Calculated properties

Q: What does rev-vdW-DF2 give for the neutral Li interstitial in TaSn2SSe5 (#8) (27-atom supercell, elemental reference states) (remark: doubtful: it includes the strain energy of another functional's geometry)?
A: The E_f is -1.78 eV.

Q: What does MACE-MPA-0 (machine-learned potential) give for a neutral Au vacancy (10-fold site) in MgAu5As (P4/mmm) (28-atom cell, from the pure elements)?
A: The E_f is 0.34 eV.

Q: What does HSE06 give for a neutral Pt vacancy (next to 7 Cu, 2 Ge and 3 Pt) in Pt4Cu5Ge (platinum copper germanide) (#2) (30-atom supercell, elemental reference states) (remark: doubtful: it includes the strain energy of another functional's geometry)?
A: The E_f is 1.50 eV.

Q: What does PBEsol give for a neutral Ba vacancy (site 2 of 2) in Ba3HfTi2O9 (barium hafnium titanium oxide) (#164) (30-atom supercell, elemental reference states)?
A: The E_f is 8.97 eV.

Q: What does HSE06 give for the neutral F interstitial in MgNi2O4 (magnesium nickel oxide) (#12) (28-atom supercell, elemental reference states) (remark: doubtful: it includes the strain energy of another functional's geometry)?
A: The E_f is -0.53 eV.

Task: estimate the optB88-vdW result for neutral antisite As on the Te sublattice (site 2 of 2) in Sc6GeAs2Te3 (#2) (36-atom supercell, elemental reference states) (remark: doubtful: it includes the strain energy of another functional's geometry).
Answer: E_f -0.18 eV

Task: estimate the r2SCAN+SOC result for a neutral In vacancy (site 2 of 2) in Pd12In3Sb (palladium indium antimonide) (#123) (32-atom supercell, elemental reference states).
Answer: E_f 3.47 eV

Task: estimate the LDA result for a neutral Ag vacancy in Mg-Pd-Ag compound Mg3Pd2Ag3 (#189) (24-atom supercell, elemental reference states) (remark: doubtful: it includes the strain energy of another functional's geometry).
Answer: E_f 1.13 eV

Task: estimate the PET-OMat-S (machine-learned potential) result for neutral antisite In on the Pd sublattice in Pd-In compound Pd3In (#194) (Pd-rich case, periodic cell with 24 atoms).
Answer: E_f 1.45 eV

Task: estimate the r2SCAN result for a neutral Mg vacancy in MgPb2S2Se (#139) (30-atom supercell, elemental reference states).
Answer: E_f 4.04 eV

Task: estimate the PBEsol result for neutral antisite W on the vanadium sublattice in V2WB6 (vanadium tungsten boride) (#191) (27-atom supercell, elemental reference states).
Answer: E_f 2.07 eV

Q: What does r2SCAN give for a neutral Te-on-Zn antisite (site 2 of 3) in Cd4Zn3S5Te2 (R3m) (42-atom cell, from the pure elements)?
A: The E_f is 2.82 eV.

Task: estimate the r2SCAN result for a neutral La vacancy (16-fold site) in La5Ru3Al2 (I213) (40-atom cell, from the pure elements).
Answer: E_f 2.82 eV

Q: What does r2SCAN give for a neutral Al self-interstitial in ordered In0.125Ga0.625Al0.25N (#115) (32-atom supercell, elemental reference states)?
A: The E_f is 6.08 eV.

Q: What does r2SCAN+rVV10 give for a neutral Se vacancy (site 1 of 3) in Sc5GeSe5 (#2) (33-atom supercell, elemental reference states) (remark: doubtful: it includes the strain energy of another functional's geometry)?
A: The E_f is 4.55 eV.

Task: estimate the r2SCAN+SOC result for a neutral Ru vacancy (next to 6 Ru, 2 Sb and 6 Ti) in Ti5Ru6Sb (Immm) (24-atom cell, from the pure elements) (remark: doubtful: it includes the strain energy of another functional's geometry).
Answer: E_f 1.40 eV